Calculated properties

Q: What does DFT (r2SCAN) give for Sc₂SnSe [R3̄m]?
A: The net spin moment is 0.0 μB per atom.

Q: What does ensemble Monte Carlo (on r2SCAN's valleys corrected by HSE06) give for brownmillerite barium indate (remark: still rising where the simulation ends)?
A: The electron v_d,max is 2.18 10⁷ cm/s.